Formula & Space group & Theory & Resistivity at 300 K [μΩ cm] & measured \\
\hline
cobalt digermanide & No. 64 & DFT (r2SCAN) & 18.0 & CoGe2 (phase not stated): resistivity = 35 μΩ cm \\
CaCu5-type Cu5La & No. 191 & DFT (r2SCAN) & 23.0 & - \\